Calculated properties

With PBEsol, at 300 K with vibrations, we obtain for Cu₆P₂S [Immm, No. 71] a PBEsol volume at 300 K including vibrational effects of 13.69 Å³/atom.
With PBEsol, at 300 K with vibrations, we obtain for LiAgTe [P4/nmm, No. 129] a PBEsol volume at 300 K including vibrational effects of 21.78 Å³/atom.
Calculations on RbHgAs [P6₃/mmc, No. 194] with PBEsol, at 300 K with vibrations yield a PBEsol volume at 300 K including vibrational effects of 32.28 Å³/atom.
Calculations on CaMgTl₂ [Fm-3m, No. 225] with PBEsol, at 300 K with vibrations yield a PBEsol volume at 300 K including vibrational effects of 25.93 Å³/atom.
With PBEsol, at 300 K with vibrations, we obtain for LaPd2Ga2 [P4/nmm] a PBEsol volume at 300 K including vibrational effects of 19.33 Å³/atom.
Calculations on Pa5SnSb3 [P63/mcm] with PBEsol, at 300 K with vibrations yield a PBEsol volume at 300 K including vibrational effects of 25.04 Å³/atom.
With PBEsol, at 300 K with vibrations, we obtain for Li₂AgBr₂Cl [P-3m1, No. 164] a PBEsol volume at 300 K including vibrational effects of 20.84 Å³/atom.
Calculations on HfMoSb4 [Cm] with PBEsol, at 300 K with vibrations yield a PBEsol volume at 300 K including vibrational effects of 22.58 Å³/atom.